With r2SCAN, we obtain for substitutional N at the O site in amorphous Ga₂O₃ (0 charge state, N coordinated to three Ga atoms at 1.89, 1.89 and 1.99 Å) (remark: a learned potential made the glass) a Bader charge of that N of -1.16 e.

With r2SCAN, we obtain for the nitrogen-on-oxygen substitutional defect in amorphous indium-gallium-zinc oxide (In:Ga:Zn molar ratio of 1:1:4) (charge 0, with N bonded to Zn at 1.91 Å, Zn at 1.95 Å, Zn at 1.96 Å, In at 2.19 Å) (remark: a learned potential made the glass) a Bader charge of that N of -1.23 e.

Calculations on N on O's site in amorphous In-Ga oxide (In:Ga = 1:1) (charge 0, with N bonded to Ga at 1.96 Å, Ga at 1.97 Å, In at 2.24 Å) with r2SCAN (remark: a learned potential made the glass) yield a Bader charge of that N of -1.13 e.

Calculations on the nitrogen-on-oxygen substitutional defect in amorphous indium-gallium-zinc oxide (In:Ga:Zn molar ratio of 2:3:1) (charge state 0, bond lengths N–Ga 1.87 and 1.90 Å, N–In 2.18 Å) with r2SCAN (remark: a learned potential made the glass) yield a Bader charge of that N of -1.20 e.

With r2SCAN, we obtain for substitutional N at the O site in amorphous InGaZnO₄ (charge 0, with N bonded to Ga at 1.96 Å, Zn at 2.07 Å, In at 2.20 Å, In at 2.37 Å) (remark: a learned potential made the glass) a Bader charge of that N of -1.21 e.

Calculations on N on O's site in amorphous In-Ga-Zn oxide (In:Ga:Zn = 1:4:1) (charge 0, with N bonded to Zn at 1.96 Å, Ga at 1.99 Å, In at 2.40 Å) with r2SCAN (remark: a learned potential made the glass) yield a Bader charge of that N of -1.11 e.

Calculations on substitutional N at the O site in amorphous In₂O₃ (charge 0, with N bonded to In at 2.09 Å, In at 2.10 Å, In at 2.23 Å, In at 2.35 Å) with r2SCAN (remark: a learned potential made the glass) yield a Bader charge of that N of -1.21 e.

With r2SCAN, we obtain for N on O's site in amorphous In-Ga-Zn oxide (In:Ga:Zn = 4:2:3) (charge 0, with N bonded to Zn at 1.93 Å, In at 2.13 Å, In at 2.22 Å, In at 2.55 Å) (remark: a learned potential made the glass) a Bader charge of that N of -1.14 e.

Calculations on N on O's site in amorphous In-Ga-Zn oxide (In:Ga:Zn = 3:1:2) (charge 0, with N bonded to In at 2.12 Å, In at 2.18 Å, In at 2.22 Å) with r2SCAN (remark: a learned potential made the glass) yield a Bader charge of that N of -1.11 e.

With r2SCAN, we obtain for N on O's site in amorphous Ga-Zn oxide (Ga:Zn = 5:1) (charge 0, with N bonded to Ga at 1.87 Å, Ga at 1.89 Å, Zn at 2.01 Å) (remark: a learned potential made the glass) a Bader charge of that N of -1.16 e.

With r2SCAN, we obtain for the N-for-O substitution in amorphous In-Ga oxide with 1 In to every 5 Ga (0 charge state, N coordinated to three Ga atoms at 1.90, 1.97 and 1.98 Å) (remark: a learned potential made the glass) a Bader charge of that N of -1.17 e.

Calculations on N on O's site in amorphous In-Zn oxide (In:Zn = 1:3) (charge 0, with N bonded to Zn at 1.91 Å, Zn at 1.94 Å, In at 2.17 Å) with r2SCAN (remark: a learned potential made the glass) yield a Bader charge of that N of -1.12 e.

Calculations on the nitrogen-on-oxygen substitutional defect in amorphous indium-gallium-zinc oxide (In:Ga:Zn molar ratio of 1:3:2) (charge 0, with N bonded to Zn at 1.91 Å, Ga at 1.91 Å, In at 2.19 Å) with r2SCAN (remark: a learned potential made the glass) yield a Bader charge of that N of -1.11 e.

Calculations on the nitrogen-on-oxygen substitutional defect in amorphous indium-gallium-zinc oxide (In:Ga:Zn molar ratio of 5:1:6) (charge 0, with N bonded to Zn at 2.00 Å, In at 2.09 Å, Zn at 2.10 Å, In at 2.36 Å) with r2SCAN (remark: a learned potential made the glass) yield a Bader charge of that N of -1.13 e.

With r2SCAN, we obtain for the nitrogen-on-oxygen substitutional defect in amorphous indium-gallium-zinc oxide (In:Ga:Zn molar ratio of 2:1:2) (charge 0, with N bonded to Ga at 1.90 Å, In at 2.20 Å, In at 2.33 Å, In at 2.39 Å) (remark: a learned potential made the glass) a Bader charge of that N of -1.23 e.

Calculations on the nitrogen-on-oxygen substitutional defect in amorphous indium-gallium-zinc oxide (In:Ga:Zn molar ratio of 2:2:1) (charge 0, with N bonded to Zn at 1.92 Å, In at 2.15 Å, In at 2.27 Å, In at 2.31 Å) with r2SCAN (remark: a learned potential made the glass) yield a Bader charge of that N of -1.22 e.

Calculations on the nitrogen-on-oxygen substitutional defect in amorphous indium-gallium-zinc oxide (In:Ga:Zn molar ratio of 1:2:1) (charge 0, with N bonded to Ga at 1.90 Å, Zn at 1.92 Å, In at 2.15 Å) with r2SCAN (remark: a learned potential made the glass) yield a Bader charge of that N of -1.12 e.